With transition-state theory on rev-vdW-DF2//r2SCAN+rVV10 (no better than guessing on published processes), we obtain for the initial uptake of dicarbonyl(cyclopentadienyl)(ethyl)ruthenium with no inhibitor on disordered RuO2 layer on Ru(0001), with 3.8 OH per nm² (a model of ruthenium's native oxide) versus amorphous SiO2 with 4.1 OH per nm² (precursor at 10 Pa) (remark: this method missed its lab check on sticking probabilities; first steps on ideal surfaces, not a film's selectivity; one patch of a glass that a learned potential made; the limits are for a further step that takes 1 s or no time; the slab has a lower form; this approach missed its lab check on selectivity; uptake on SiO2 is rough) a lower bound on log₁₀(r_Ru,ox/r_SiO2) for oxidized Ru at 150 °C of 3.2, a lower bound on log₁₀(r_Ru,ox/r_SiO2) for oxidized Ru at 250 °C of 0.0, a lower bound on log₁₀(r_Ru,ox/r_SiO2) for oxidized Ru at 350 °C of -2.1, a log10(r_ox-Ru/r_SiO2) upper bound (150 °C) of 4.4, a log10(r_ox-Ru/r_SiO2) upper bound (250 °C) of 3.6 and a log10(r_ox-Ru/r_SiO2) upper bound (350 °C) of 3.0.